Computed values

Within DFT (PBEsol), SrCaIrPtSn4 [Amm2] (-1% biaxial strain in the (001) plane) is found to have an electronic density of states near the Fermi level (within about 0.2 eV) of 0.386 states/eV per atom, an energy difference ΔE with respect to the unstrained lattice of 2.487 meV atom⁻¹ and an average in-plane normal stress (+ tensile, − compressive) of -1.792 GPa.
Within HSE06 hybrid DFT, ordered Cu2GeTe0.5S0.5Se2 [Cm] is found to have a calculated band gap E_g of 0.94 eV.